| Crystal | Space group | System | Method | Remark | Result |
|---|---|---|---|---|---|
| rubidium dititanate | C2/m, #12 | - | r2SCAN | - | shear modulus G 34 GPa; modulus of elasticity in tension 87 GPa |
| La2RhZn(010) slab | P21/m, #11 | - | RPA, on RPBE's structures | - | ΔE_ads of CO at the RPA level -1.28 eV |
| LiBiSe2 | R-3m | neutral Bi vacancy, Bi-rich | r2SCAN+rVV10 | - | formation energy E_f 3.15 eV |
| VRh4Cu3(201) slab | C2/m, #12 | - | r2SCAN | - | surface energy σ 2.08 J m-2 |
| PuGeO4 | I41/a | - | r2SCAN+U | - | atomic volume 11.9 Å³/atom |
| Ni3Pt8Cu | P-3m1 | - | r2SCAN | - | formation enthalpy -0.13 eV per atom |
| NaGdCd10O8S4 | P1, #1 | - | r2SCAN | the magnetic order is undecided | maximum on-site magnetic moment 6.79 μ_B; magnetic polarization J 0.18 T; energy change from FM to the most stable non-FM ordering 0.0 meV per magnetic atom |
| Cu2SiSe3 | Cc | (11-1) surface | r2SCAN | may be polar | surface energy σ 0.37 J m-2 |
| SrHgS2 | Pnma, #62 | - | r2SCAN | - | magnetization M 0.00 μB per atom |
| La2Ir5Ga2(11-26) slab | R-3m, #166 | - | r2SCAN | - | surface energy σ 1.70 J m-2 |
| Si2P2H7 | P-1, #2 | - | r2SCAN | - | K_0 4 GPa |
| Ba5BeB2N6 | I4/mmm, #139 | neutral Ba vacancy defect, Ba-rich | r2SCAN+rVV10 | - | formation energy E_f 3.02 eV |